At the r²SCAN+rVV10 level, a surface O atom (bonded to 3 W; level with the surface's top heavy atom; one of 8 alike) of W(110)-(2×1) with 0.5 ML of O in threefold hollow sites shows a d_min(O–W) of 2.04 Å and a longest O–W bond length of 2.07 Å.